Cr₃Pd₄ in I4/mmm / PET-OMat-S (machine-learned potential) / lowest optical phonon at the zone centre (negative if imaginary): -103.5 cm⁻¹
Co₄Ge₂Nb₃Si₂ in Immm / MACE-MPA-0 (machine-learned potential) / lowest optical phonon at the zone centre (negative if imaginary): 92.69 cm⁻¹
Al2AsSb in R3m / DFT-PBEsol / lowest optical phonon at the zone centre (negative if imaginary): 41.99 cm⁻¹
AlCuO₄Si in I4̄ / SevenNet-0+D3(BJ) (machine-learned potential) / lowest optical phonon at the zone centre (negative if imaginary): 27.52 cm⁻¹
AgNi in Pmma / DFT-PBEsol / lowest optical phonon at the zone centre (negative if imaginary): 82.33 cm⁻¹
AlCoCuMn in F4̄3m / hybrid DFT (HSE06) / lowest optical phonon at the zone centre (negative if imaginary): 180.8 cm⁻¹
V11Mn in Immm / DFT-PBEsol / lowest optical phonon at the zone centre (negative if imaginary): 154.2 cm⁻¹
Al₅CoRu₅Ta in I4̄m2 / PET-OMat-S (machine-learned potential) / lowest optical phonon at the zone centre (negative if imaginary): 113.0 cm⁻¹
Li6WO6 in R-3 / DFT (r2SCAN) / lowest optical phonon at the zone centre (negative if imaginary): 166.0 cm⁻¹ / mean electronic relative permittivity: 3.379 / long-wavelength refractive index (mean over directions): 1.838 / birefringence (extraordinary less ordinary index): -0.018
La₂NiZn₃ in Pmm2 / MACE-MPA-0 (machine-learned potential) / lowest optical phonon at the zone centre (negative if imaginary): 46.51 cm⁻¹
CoGa₅U in P4/mmm, uniaxial [001] strain of +1% / PET-OMat-S (machine-learned potential) / lowest optical phonon at the zone centre (negative if imaginary): 98.87 cm⁻¹
MgNiSc₂ in P4/mmm / MACE-MPA-0 (machine-learned potential) / lowest optical phonon at the zone centre (negative if imaginary): 110.7 cm⁻¹